## Sc3Zn2Si4 (C2/m)
SevenNet-l3i5 (machine-learned potential) results
bulk modulus: 88 GPa

## Fr3RbCu4 (Pmmm)
PBEsol results
bulk modulus: 11 GPa

## Zn3WN4 (I-42m)
MACE-MPA-0 (machine-learned potential) results
bulk modulus: 136 GPa

## BaMoSbO6 (P312)
PET-OMat-S (machine-learned potential) results
bulk modulus: 84 GPa

## CdGe2 (R-3m)
PET-OMat-S (machine-learned potential) results
bulk modulus: 44 GPa

## Mo2RhCo (P4/mmm)
HSE06 results
bulk modulus: 299 GPa

## SrGeS2 (P4/mmm)
PBEsol results
bulk modulus: 62 GPa

## Y3TiCo8 (R3m)
PET-OMat-S (machine-learned potential) results
bulk modulus: 101 GPa

## Co2CuIn2 (I4/mmm)
PET-OMat-S (machine-learned potential) results
bulk modulus: 102 GPa

## MgZrPd2 (P6_3/mmc)
EAM (force field) results
remark: doubtful: it relaxed to a cell whose proportions differ from the given one's by over 8%
bulk modulus: 119 GPa

## Ag2ZnSnSe3Te (Cm)
N12 results
bulk modulus: 47 GPa

## Ir5Sn2 (P4/mmm)
r²SCAN results
bulk modulus: 209 GPa

## Ca2CrO3Cl (P4/nmm)
PET-OMat-S+D3(BJ) (machine-learned potential) results
bulk modulus: 86 GPa

## RbYIn2I6 (R3)
SevenNet-l3i5 (machine-learned potential) results
remark: doubtful: it relaxed to a cell whose proportions differ from the given one's by over 8%
bulk modulus: 5 GPa

## V3Co2Pt (P4/mmm), with the lattice vectors of V3Rh2Pt
MACE-MPA-0 (machine-learned potential) results
bulk modulus: 137 GPa

## VTaCTe2 (P3m1)
HSE06+D3(BJ) results
bulk modulus: 94 GPa

## Ir5Ni (Amm2)
MACE-MPA-0 (machine-learned potential) results
bulk modulus: 343 GPa

## VMoN2 (Pmm2)
PET-MAD-S 1.6 (machine-learned potential) results
bulk modulus: 288 GPa

## NaNi2In2 (C2/m), with the lattice vectors of SrNi2In2
r²SCAN results
bulk modulus: 36 GPa

## AgVI4 (C2)
MACE-MPA-0 (machine-learned potential) results
bulk modulus: 4 GPa

## Ag2CdGeS3Se (Cm)
PBEsol results
bulk modulus: 62 GPa

## Zr3Pd2Si3 (Cmcm)
PET-OMat-S (machine-learned potential) results
bulk modulus: 152 GPa

## YS2 (C2/m)
HSE06 results
bulk modulus: 75 GPa

## β-cristobalite-type GeO2 (I-42d)
MACE-MPA-0 (machine-learned potential) results
bulk modulus: 26 GPa
experiment: GeO2 (amorphous): bulk modulus = 23 GPa